First-principles data

optB88-vdW run on SrMg2Rh2 (No. 127) (remark: doubtful: it includes the strain energy of another functional's geometry) finished: E_form = -0.42 eV per atom
HSE06 run on Sr4Ni4Sn2SiGe5 (No. 8) (remark: doubtful: it includes the strain energy of another functional's geometry) finished: E_form = -0.49 eV per atom
PBEsol run on Y3Rh2Sn (No. 123) finished: E_form = -0.78 eV per atom
r2SCAN run on BaSrSn2Zn2Sb4 (Cm) finished: E_form = -0.49 eV per atom
PET-OMAD-S (machine-learned potential) run on PbZn2CdSSe3 (No. 25) finished: E_form = -0.51 eV per atom
r2SCAN run on marcasite-type osmium ditelluride finished: E_form = -0.15 eV per atom
MS0 run on Pd3NiGa4 (No. 146) finished: E_form = -0.65 eV per atom
r2SCAN+rVV10 run on NbMoSe2Te2 (Cm), sheet, 1 layer (remark: doubtful: it includes the strain energy of another functional's geometry) finished: E_form = -0.53 eV per atom
SevenNet-l3i5 (machine-learned potential) run on NiPt2AgCu4 (Pmm2) finished: E_form = -0.04 eV per atom
r2SCAN run on Ti3Ni4Ge2Si2 (No. 71) finished: E_form = -0.74 eV per atom
r2SCAN+SOC run on SrPt4Ga2 (No. 136) (remark: doubtful: it includes the strain energy of another functional's geometry) finished: E_form = -0.77 eV per atom
PBEsol+D3(BJ) run on BaLaS2F (No. 129) finished: E_form = -2.87 eV per atom